Simulation summary

Crystal  Symmetry  System  Theory  Remark  Computed electronic band gap [eV]  lab value
Mg₃Hg₂Se₂Te₃  Imm2, #44  -  HSE  -  1.45  -
Ag₂AlBO₄  I4̄, #82  -  SCAN0  -  3.46  -
orthorhombic dibismuth triselenide  Pnma, #62  +1.5% biaxial strain in the (001) plane, other dimensions held  M06-HF  doubtful: the step to a band edge, which was taken from another method's bands, may not hold here  5.97  unstrained Bi2Se3 (R-3m): band gap 0.3 eV (298 K)
ZrRuSi  P21/m  -  HSE  -  0.00  ZrRuSi (Fe2P type, P-62m): band gap 0 eV (a metal, no gap)
Pt₃Pb₃STe₅  Cm, #8  -  HSE  -  0.00  -
In₃GaV₄O₁₆  C2, #5  -  MN15-L  -  2.54  -
C₃H₂₀N₄Se₁₀  Fmm2, #42  on the lattice of C3H20N4S10  HSE06+D3  -  1.90  -
copper aluminium disulphide  P1, #1  -  r²SCAN  -  1.26  CuAlS2 (chalcopyrite): band gap 3.5 eV (approximate)